DFT results

r2SCAN+rVV10 predicts that an O atom (bonded to 3 Ru of the surface; one of 2 alike) of reacted O2 (split into 2 × O (on Ru)) on uncovered (0001) face of ruthenium (surface coverage 0.99 nm⁻²) (remark: other products may be lower) has a minimum O–Ru bond distance to the substrate of 1.97 Å, a length of the longest bond from oxygen to surface ruthenium of 2.02 Å and a z − z(top heavy atom of the adsorbate-free surface) of 1.2 Å.